Calculated properties

Compound	Case	Method	Remark	Result
Ga_i in amorphous Ir45Ta55	largest-void insertion with ionic relaxation, mean of the per-site values	DFT-r2SCAN	this method missed its lab check; a learned potential made the glass; single hops understate the barrier to diffusion	min Em (single hop) 1.43 eV
B_i in amorphous Ti47N33O20	largest-void insertion with ionic relaxation, mean of the per-site values	DFT-r2SCAN	this method missed its lab check; a learned potential made the glass; some hops don't start from their lowest state; single hops understate the barrier to diffusion	min Em (single hop) 1.15 eV; solution energy at the saddle point of the lowest-barrier hop, relative to bulk B 1.96 eV
Ta_i in amorphous Ni50Ta50	largest-void insertion with ionic relaxation, mean of the per-site values	DFT-r2SCAN	this method missed its lab check; a learned potential made the glass; some hops don't start from their lowest state; single hops understate the barrier to diffusion	min Em (single hop) 1.19 eV
Li_i in amorphous NbN	largest-void insertion with ionic relaxation, mean of the per-site values	RPBE on r²SCAN geometries	the same calculation in r2SCAN missed its lab check; a learned potential made the glass; some hops don't start from their lowest state; single hops understate the barrier to diffusion	min Em (single hop) 1.27 eV; solution energy at the saddle point of the lowest-barrier hop, relative to bulk Li 0.71 eV
Na_i in amorphous Zr41Si11N48	largest-void insertion with ionic relaxation, mean of the per-site values	PBEsol on r²SCAN geometries	the same calculation in r2SCAN missed its lab check; a learned potential made the glass; other atoms move most in some hops; single hops understate the barrier to diffusion	min Em (single hop) 1.59 eV; solution energy at the saddle point of the lowest-barrier hop, relative to bulk Na 1.79 eV
Ga_i in amorphous WSi2	largest-void insertion with ionic relaxation, mean of the per-site values	RPBE on r²SCAN geometries	the same calculation in r2SCAN missed its lab check; a learned potential made the glass; other atoms move most in some hops; single hops understate the barrier to diffusion	min Em (single hop) 0.65 eV; solution energy at the saddle point of the lowest-barrier hop, relative to bulk Ga 1.23 eV
K_i in amorphous Mo2C	largest-void insertion with ionic relaxation, mean of the per-site values	RPBE on r²SCAN geometries	the same calculation in r2SCAN missed its lab check; a learned potential made the glass; single hops understate the barrier to diffusion	min Em (single hop) 3.91 eV; solution energy at the saddle point of the lowest-barrier hop, relative to bulk K 8.45 eV
an extra Nb atom in amorphous Ru46W28N26	relaxed from the largest voids, mean over sites	DFT-r2SCAN	this method missed its lab check; a learned potential made the glass; the glass settled further at some sites; single hops understate the barrier to diffusion	min Em (single hop) 1.29 eV
Zn_i in amorphous Cu50Ta50	largest-void insertion with ionic relaxation, mean of the per-site values	DFT-r2SCAN	this method missed its lab check; a learned potential made the glass; single hops understate the barrier to diffusion	min Em (single hop) 0.87 eV
Bi_i in amorphous W64B20N16	largest-void insertion with ionic relaxation, mean of the per-site values	DFT-r2SCAN	this method missed its lab check; a learned potential made the glass; single hops understate the barrier to diffusion	min Em (single hop) 3.95 eV; solution energy at the saddle point of the lowest-barrier hop, relative to bulk Bi 6.98 eV
Hf_i in amorphous Cu50Zr50	largest-void insertion with ionic relaxation, mean of the per-site values	DFT-r2SCAN	this method missed its lab check; a learned potential made the glass; other atoms move most in some hops; single hops understate the barrier to diffusion	min Em (single hop) 1.03 eV
Zr_i in amorphous Ni50Zr50	largest-void insertion with ionic relaxation, mean of the per-site values	DFT-r2SCAN	this method missed its lab check; a learned potential made the glass; single hops understate the barrier to diffusion	min Em (single hop) 1.18 eV
La_i in amorphous W64B20N16	largest-void insertion with ionic relaxation, mean of the per-site values	RPBE on r²SCAN geometries	the same calculation in r2SCAN missed its lab check; a learned potential made the glass; some hops don't start from their lowest state; single hops understate the barrier to diffusion	min Em (single hop) 1.97 eV; solution energy at the saddle point of the lowest-barrier hop, relative to bulk La 3.17 eV
an extra Li atom in amorphous Cu50Zr50	relaxed from the largest voids, mean over sites	RPBE on r²SCAN geometries	the same calculation in r2SCAN missed its lab check; a learned potential made the glass; single hops understate the barrier to diffusion	min Em (single hop) 0.57 eV
Hf_i in amorphous TaC	largest-void insertion with ionic relaxation, mean of the per-site values	PBEsol on r²SCAN geometries	the same calculation in r2SCAN missed its lab check; a learned potential made the glass; the glass settled further at some sites; single hops understate the barrier to diffusion	min Em (single hop) 2.07 eV; solution energy at the saddle point of the lowest-barrier hop, relative to bulk Hf -0.28 eV
an extra Zn atom in amorphous NbN	relaxed from the largest voids, mean over sites	RPBE on r²SCAN geometries	the same calculation in r2SCAN missed its lab check; a learned potential made the glass; other atoms move most in some hops; single hops understate the barrier to diffusion	min Em (single hop) 1.43 eV